{"compound": "Al", "space_group": "Fm-3m", "system": "Au on Al's site at the 1/2⟨110⟩ 60° dislocation, Burgers vector 1/2⟨110⟩, line along ⟨110⟩, glide plane (111), one defect per 8.5 Å of line", "method": "DFT-PBEsol", "shortest interatomic distance to Au at the core [Å]": 2.66, "Löwdin charge on Au at the dislocation core [e]": 0.76, "distance r from the core center, most stable site [Å]": 4.5, "excess Voronoi volume of the lowest-energy site, evaluated in the undecorated dislocation core [%]": -0.4}
{"compound": "Au dissolved interstitially in a-SiCN:H with 39% H", "system": "charge state +3, averaged over the lowest-energy site in each cell", "method": "DFT-r2SCAN", "remark": "this method missed its lab check; the glass is a bond-switching model; charge or spin leaves the guest in some cells", "nearest-neighbour distance from Au [Å]": 2.05}
{"compound": "boron arsenide", "space_group": "F-43m", "system": "substitutional Au on the B site at the As-core 90° Shockley partial, Burgers vector 1/6⟨112⟩, line along ⟨110⟩, glide plane (111), core structure: glide set, with the double-period reconstruction, one defect per 13.5 Å of line", "method": "DFT-r2SCAN", "d_min(Au–X) in bulk, X = any neighboring atom, charge state -1 [Å]": 2.35, "Löwdin charge of Au in the bulk, charge state -1 [e]": 0.70, "Hirshfeld magnetic moment of Au in the bulk in charge state -1 [μ_B]": 0.22}